Compound, Symmetry, Case, Method, Remark, Result
SrSiP2, I-42d, -, DFT (r2SCAN), -, theoretical E_gap 1.5 eV
orthorhombic AuZr3N2, No. 63, (150) facet, DFT (r2SCAN), -, surface energy γ 1.7 J/m²
NiAs-type niobium(II) sulfide, No. 194, (10-10) facet, DFT-PBE, -, vacuum work function 4.2 eV
Ca(OH)I, Pnma, -, an optimally tuned hybrid (PBE-based), -, tuned fraction of short-range exact exchange 48.9 %; Wannier spread Ω of the orbital used for tuning 2.39 Å²
"2H-C (thickness 10 µm, doping 5E15 cm⁻³)", -, -, VASP (PBE), an upper limit, log₁₀ tunnelling current density at breakdown -20 A/cm²
cubic cesium hexaiodoplatinate(IV), No. 225, -, r2SCAN+rVV10, -, enthalpy of formation -1.0 eV atom⁻¹
"GaSb with 46% GaAs, doped with 10^19.62 cm⁻³ Be, grown at 400 °C with anion share 0.45", -, -, our DFT code (r2SCAN), "in holes, at the solubility limit", log10 of the maximum achievable doping in cm⁻³ 19.99
monoclinic Al2TeS2, No. 9, -, r2SCAN+rVV10, -, enthalpy of formation -1.0 eV atom⁻¹
demicheleite-(Cl) (bismuth thiochloride), -, -, DD-RSH-CAM with spin-orbit coupling, -, theoretical DD-RSH-CAM minimum direct gap minus fundamental gap 0.10 eV
fcc lanthanum(III) hydride, -, -, r2SCAN+rVV10, -, mean atomic volume 11 Å3/atom
orthorhombic Mg4Rh3PtGa, No. 38, -, DFT (r2SCAN), -, energy relative to the most stable decomposition products 20 meV atom⁻¹; total density of states (TDOS) at E_F 0.23 per eV per atom
Pt2Si, I4/mmm, -, DFT (r2SCAN), -, theoretical E_gap 0.0 eV